- Ni3InAl2 (P4/mmm): DFT-LDA (remark: doubtful: it includes the strain energy of another functional's geometry) formation energy -0.49 eV per atom
- WReTe4 (P-1), atomically thin sheet, 1-layer: r2SCAN+D3(BJ) formation energy 0.00 eV per atom